DFT results

1. dehydrated a-SiO2 (strained, exposed Si sites, 1.4 free OH nm⁻²), C atom (in C5H13AlO; bonded to 3 H and C; one of 2 alike) of reacted AlMe2(OiPr) (inserted into a surface Si-O bond), at a coverage of 0.69/nm²: r2SCAN ΔSCF on r2SCAN+rVV10 geometries (remark: not checked against measurements; one small patch, and a learned potential made the glass; the surface is metastable, as it has a lower form; other products may be lower) core-level C 1s binding-energy shift (relative to C bonded to 3 H and C in gaseous AlMe2(OiPr)) 0.89 eV, initial-state part of the C 1s shift (relative to C bonded to 3 H and C in gaseous AlMe2(OiPr)) 1.56 eV, final-state (screening) part of the C 1s shift (relative to C bonded to 3 H and C in gaseous AlMe2(OiPr)) -0.67 eV
2. bare Mo(110), C atom (bonded to 2 O and C, and to Mo of the surface) of intact adsorbed CF3COOH, coverage 0.89 per nm²: r2SCAN ΔSCF on r2SCAN+rVV10 geometries (remark: not checked against measurements) core-level C 1s binding-energy shift (relative to C bonded to 2 O and C in gaseous CF3COOH, after adding the adsorbate-free surface's work function) -5.11 eV, initial-state part of the C 1s shift (relative to C bonded to 2 O and C in gaseous CF3COOH, after adding the adsorbate-free surface's work function) -1.22 eV, final-state (screening) part of the C 1s shift (relative to C bonded to 2 O and C in gaseous CF3COOH, after adding the adsorbate-free surface's work function) -3.89 eV
3. hydroxyl-covered (0001) face of alpha-Al2O3 bearing 15.3 bridged OH groups per square nanometre, C atom (in C4H13N2Si; bonded to 3 H and N; one of 4 alike) of the adsorbed product of the step O-H* + SiH(NMe2)3 → O-SiH(NMe2)2* + HNMe2, at a coverage of 0.73/nm²: PBEsol ΔSCF on r2SCAN+rVV10 geometries (remark: not checked against measurements; the product may have lower forms) core-level C 1s binding-energy shift (relative to C bonded to 3 H and N in gaseous SiH(NMe2)3) -0.84 eV
4. Si(100)-(2×1), with one H on each dimer atom, C atom (in C5H6F3O2; bonded to 2 C and O) of reacted trifluoroacetylacetone (enol) (turned into C5H6F3O2 (with H from the slab, on Si)), coverage 0.85 per nm²: HSE06 ΔSCF on r2SCAN+rVV10 geometries (remark: not checked against measurements; other products may be lower) core-level C 1s binding-energy shift (relative to C bonded to O and 2 C in gaseous Htfac, 1.31, 1.38 and 1.48 Å from its heavy neighbours) -2.56 eV
5. bare Ru(0001), C atom (bonded to 3 H and C) of intact adsorbed MeCHO, coverage 0.99 per nm²: RPBE ΔSCF on r2SCAN+rVV10 geometries (remark: not checked against measurements; at best metastable, as a reacted form is lower) core-level C 1s binding-energy shift (relative to C bonded to 3 H and C in gaseous MeCHO, after adding the adsorbate-free surface's work function) -1.99 eV
6. amorphous HfO2 with 6.7 OH per nm², C atom (bonded to 2 H, O and C) of intact adsorbed EtOH, coverage 0.84 per nm²: PBEsol ΔSCF on r2SCAN+rVV10 geometries (remark: not checked against measurements; one small patch, and a learned potential made the glass) core-level C 1s binding-energy shift (relative to C bonded to 2 H, O and C in gaseous EtOH) -1.06 eV